When a pseudomorphic V overlayer on Pt(100) is calculated with rev-vdW-DF2 (remark: the same calculation in r2SCAN+rVV10 missed its lab check on wetting; the program warned about an electronic state), the Eb(1 ML) = (E_slab + N E_atom − EML/slab)/N is 5.65 eV.
When pseudomorphic Nb on Fe(100) is calculated with DFT-PBEsol (remark: the same calculation in r2SCAN+rVV10 missed its lab check on wetting; the program warned about an electronic state), the Eb(1 ML) = (E_slab + N E_atom − EML/slab)/N is 7.89 eV.
We ran RPBE on a pseudomorphic Pd overlayer on clean ZrN(100) (remark: the same calculation in r2SCAN+rVV10 missed its lab check on wetting) and found that its Eb(1 ML) = (E_slab + N E_atom − EML/slab)/N is 2.72 eV.
When a pseudomorphic Ir overlayer on Cu(111) is calculated with r²SCAN+rVV10 in VASP (remark: this method missed its lab check on wetting), the Eb(1 ML) = (E_slab + N E_atom − EML/slab)/N is 7.03 eV and the overlayer-to-subsurface energy difference per atom, E_sub − E_surf, for the first ML capped by one substrate layer is 0.09 eV.
We ran rev-vdW-DF2 on pseudomorphic Pt on bare WC(0001), ending in W (remark: the same calculation in r2SCAN+rVV10 missed its lab check on wetting; the program warned about an electronic state) and found that its Eb(1 ML) = (E_slab + N E_atom − EML/slab)/N is 6.99 eV.
We ran r²SCAN+rVV10 on a pseudomorphic Pd overlayer on Ag(100) (remark: this method missed its lab check on wetting) and found that its Eb(1 ML) = (E_slab + N E_atom − EML/slab)/N is 4.15 eV and its overlayer-to-subsurface energy difference per atom, E_sub − E_surf, for the first ML capped by one substrate layer is -0.46 eV.
We ran DFT-PBEsol on an epitaxial Nb film lattice-matched in plane to bare Ta-terminated θ-TaN(0001) (remark: the same calculation in r2SCAN+rVV10 missed its lab check on wetting; the program warned about an electronic state) and found that its Eb(1 ML) = (E_slab + N E_atom − EML/slab)/N is 7.90 eV.
We ran RPBE on a pseudomorphic Pd overlayer on clean TiN(100) (remark: the same calculation in r2SCAN+rVV10 missed its lab check on wetting) and found that its Eb(1 ML) = (E_slab + N E_atom − EML/slab)/N is 2.47 eV.
When a pseudomorphic Nb overlayer on Re(0001) is calculated with rev-vdW-DF2 (remark: the same calculation in r2SCAN+rVV10 missed its lab check on wetting; the program warned about an electronic state), the Eb(1 ML) = (E_slab + N E_atom − EML/slab)/N is 7.29 eV.
When a pseudomorphic V overlayer on Au(111) is calculated with DFT-PBEsol (remark: the same calculation in r2SCAN+rVV10 missed its lab check on wetting; the program warned about an electronic state), the Eb(1 ML) = (E_slab + N E_atom − EML/slab)/N is 4.72 eV.
When an epitaxial Ni film lattice-matched in plane to bare Ta-terminated θ-TaN(0001) is calculated with rev-vdW-DF2 (remark: the same calculation in r2SCAN+rVV10 missed its lab check on wetting; the program warned about an electronic state), the Eb(1 ML) = (E_slab + N E_atom − EML/slab)/N is 5.42 eV.
We ran rev-vdW-DF2 on pseudomorphic Ni on clean W-terminated WC(0001) (remark: the same calculation in r2SCAN+rVV10 missed its lab check on wetting; the program warned about an electronic state) and found that its Eb(1 ML) = (E_slab + N E_atom − EML/slab)/N is 5.20 eV.
We ran rev-vdW-DF2 on a pseudomorphic Pt overlayer on Al(100) (remark: the same calculation in r2SCAN+rVV10 missed its lab check on wetting; the program warned about an electronic state) and found that its Eb(1 ML) = (E_slab + N E_atom − EML/slab)/N is 6.98 eV.
When a pseudomorphic Pd overlayer on Cu(100) is calculated with r²SCAN+rVV10 (remark: this method missed its lab check on wetting), the Eb(1 ML) = (E_slab + N E_atom − EML/slab)/N is 4.48 eV and the overlayer-to-subsurface energy difference per atom, E_sub − E_surf, for the first ML capped by one substrate layer is 0.05 eV.
We ran rev-vdW-DF2 on a pseudomorphic Ni overlayer on Al(110) (remark: the same calculation in r2SCAN+rVV10 missed its lab check on wetting; the program warned about an electronic state; includes a change of the substrate itself; a form with a torn or sheared substrate is lower) and found that its Eb(1 ML) = (E_slab + N E_atom − EML/slab)/N is 5.39 eV.
When pseudomorphic Pt on clean Ti-terminated TiN(111) is calculated with DFT-PBEsol (remark: the same calculation in r2SCAN+rVV10 missed its lab check on wetting; the program warned about an electronic state; the slab's magnetism may be an artefact), the Eb(1 ML) = (E_slab + N E_atom − EML/slab)/N is 7.68 eV.
When a pseudomorphic Nb overlayer on Pt(100) is calculated with rev-vdW-DF2 (remark: the same calculation in r2SCAN+rVV10 missed its lab check on wetting; the program warned about an electronic state), the Eb(1 ML) = (E_slab + N E_atom − EML/slab)/N is 7.71 eV.
When a pseudomorphic Nb overlayer on Au(111) is calculated with DFT-PBEsol (remark: the same calculation in r2SCAN+rVV10 missed its lab check on wetting; the program warned about an electronic state), the Eb(1 ML) = (E_slab + N E_atom − EML/slab)/N is 6.92 eV.